First-principles data

Compound; System; Method; Remark; Mixing energy relative to isostructural GaSe and GaTe sheets [meV/atom]
Ga6Te5Se; nanosheet; r2SCAN; doubtful: it includes the strain energy of another functional's geometry; 5.854